Formula  Symmetry  Case  Theory  Remark  Result
(111)-oriented triclinic PtTe₇Se₃₂ surface  P1, #1  -  r2SCAN+rVV10  -  surface energy 0.25 J/m2
rhombohedral In₃Te₂  R3̄m, #166  interstitial Ar atom  r2SCAN+rVV10  with one In atom pushed out of its site  volume that one added Ar atom takes up 58.0 Å³
AgCNO  Cmcm  -  r2SCAN+rVV10  no self-trapped carrier was found  hole self-trapping energy 0.00 eV
orthorhombic YScO₃  Ibca, #73  -  an optimally tuned hybrid (PBE-based)  -  tuned share of exact exchange at short range 26.4 %; spread of the Wannier function that it's tuned on 1.16 Å²
monoclinic Cu₂ZnSiSe₂S₂  Pc, #7  -  DFT (r2SCAN)  -  density 4.72 g/cm³; energy above competing phases 4 meV/atom; cohesive energy 3.69 eV/atom
hexagonal HfZr₃  P6₃/mmc, #194  -  DFT (r2SCAN)  -  shear modulus 47 GPa; Young's modulus 121 GPa
zircon-type GdVO₄  -  neutral vacancy on the O sublattice, oxygen-rich environment  r2SCAN+U  -  formation energy 5.62 eV
tetragonal Ga₂SiS  I4̄2d, #122  -  r2SCAN+rVV10  -  density 3.89 g/cm³; energy above competing phases 56 meV/atom; cohesive energy 3.82 eV/atom
cubic Mn₁₅Ni₁₆Sn  Fm3̄m, #225  -  DFT (r2SCAN)  -  volume 12.6 Å³/atom
(101̄0)-oriented rhombohedral Fe₆Co surface  R3̄m, #166  -  DFT (r2SCAN)  -  work function 4.11 eV
(013)-oriented orthorhombic LiTiVO₄ surface  Imma, #74  -  r2SCAN+U+rVV10  may be polar  surface energy 1.44 J/m2
(121)-oriented orthorhombic NaTa₃O₈ surface  Ibam, #72  -  DFT (r2SCAN)  -  surface energy 1.25 J/m2